{"formula": "unsupported (-111) nanosheet comprising 6 cationic layers of m-HfO2 (P21/c)", "case": "bare, doped with 2 Sm for Hf and 1 O vacancy per 44 Å² cell, dopants in the second cation layer", "xc": "one-shot HSE06 on r2SCAN+rVV10 orbitals and geometries", "remark": "the same calculation in r2SCAN+rVV10 missed its lab check", "segregation energy from the film's middle (negative if favorable) [eV per Sm]": -0.371}